DFT results

With rev-vdW-DF2, we obtain for the (100) face of Pd-Ag compound PdAg2 [Pnma, orthorhombic] (11.5 Å thick film) a near-Fermi-level density of states (DOS, window half-width ≈ 0.2 eV) of 0.315 states/eV per atom.
Calculations on the (10-10) face of Ta-Mo compound TaMo5 [P-3m1, trigonal] (3.9 Å thick film) with PBEsol yield a near-Fermi-level density of states (DOS, window half-width ≈ 0.2 eV) of 1.165 states/eV per atom.
With HISS, we obtain for the (010) surface of Pd3NiZn2 [Cmmm] (19.0 Å film) a near-Fermi-level density of states (DOS, window half-width ≈ 0.2 eV) of 0.212 states/eV per atom and a maximum local spin moment of 1.017 μB.
With vdW-DF, we obtain for the (10-10) face of Sc-Rh-Zn-Sn compound Sc2Rh4ZnSn [R-3m, rhombohedral] (5.1 Å thick film) a near-Fermi-level density of states (DOS, window half-width ≈ 0.2 eV) of 0.543 states/eV per atom.
Calculations on AuCu2SiS4 (100) [I-42m, tetragonal] (5.4 Å thick film) with HSE06 yield a near-Fermi-level density of states (DOS, window half-width ≈ 0.2 eV) of 0.746 states/eV per atom.
Calculations on a (010) thin film of La2C2O (thickness ≈ 9 Å, indices referred to the ordered cell) with r2SCAN yield a near-Fermi-level density of states (DOS, window half-width ≈ 0.2 eV) of 0.229 states/eV per atom.
With r2SCAN, we obtain for Nb2AsP (010) [Imm2, orthorhombic] (15.3 Å thick film) a near-Fermi-level density of states (DOS, window half-width ≈ 0.2 eV) of 0.430 states/eV per atom.
With PBEsol, we obtain for the (10-10) face of scandium platinum zinc silicide (Sc3PtZn3Si2) [P-62m, hexagonal] (5.6 Å thick film) a near-Fermi-level density of states (DOS, window half-width ≈ 0.2 eV) of 0.503 states/eV per atom.
Calculations on the (101) face of Rh-Au-In compound RhAuIn4 [P4/mmm, tetragonal] (3.7 Å thick film) with r2SCAN yield a near-Fermi-level density of states (DOS, window half-width ≈ 0.2 eV) of 0.605 states/eV per atom.
Calculations on zirconium chromium nitride (Zr2CrN3) [Immm, orthorhombic] with r2SCAN yield a near-Fermi-level density of states (DOS, window half-width ≈ 0.2 eV) of 0.258 states/eV per atom, a spin polarization P close to the Fermi level of -3.27 % and a maximum local spin moment of 2.739 μB.
With PBEsol, we obtain for SmRh2B2C [I4/mmm] a near-Fermi-level density of states (DOS, window half-width ≈ 0.2 eV) of 1.576 states/eV per atom, a spin polarization P close to the Fermi level of 75.34 % and a maximum local spin moment of 5.222 μB.
Calculations on the (001) face of Ba-Zn-Sn compound BaZnSn2 [Cmcm, orthorhombic] (7.1 Å thick film) with HSE12s (remark: doubtful) yield a near-Fermi-level density of states (DOS, window half-width ≈ 0.2 eV) of 0.471 states/eV per atom.